r2SCAN+U gives Ni5SiO8 (F-43m) a D_calc of 5.57 g/cm^3, a formation energy with respect to competing phases of 54 meV per atom and a Fermi-level density of states of 0.26 per eV per atom. r2SCAN meta-GGA gives NaAl4W3Re4O27 (Pc) a D_calc of 6.09 g/cm^3 and a formation energy with respect to competing phases of 42 meV per atom.